DFT results

| Formula | System | Theory | Remark | ¹⁷O isotropic hyperfine coupling constant [MHz] | Smallest-magnitude principal value of the ¹⁷O hyperfine tensor [MHz] | ¹⁷O hyperfine principal value (intermediate in magnitude) [MHz] | Largest-magnitude principal component of the oxygen-17 hyperfine interaction [MHz] |
|---|---|---|---|---|---|---|---|
| amorphous InGaZnO$_4$ generated with a cooling rate of 270 K/ps | O atom (neighbours Ga at 1.86 Å (which has 4 O), In at 2.04 Å (3 O), Zn at 2.06 Å (4 O); 2.55 Å from the defect) at an O vacancy holding one H (charge 0; as H on metal; the missing O was bonded to 2 In, 1 Ga and 1 Zn; nearest metals Ga at 1.8 Å, Zn at 1.8 Å, In at 2.3 Å, In at 3.5 Å and In at 3.6 Å) | HSE06 on r2SCAN geometries | not checked against measurements; a learned potential made the glass; this form is never the stable one in HSE06 | -44.1 | -25.9 | -26.5 | -79.9 |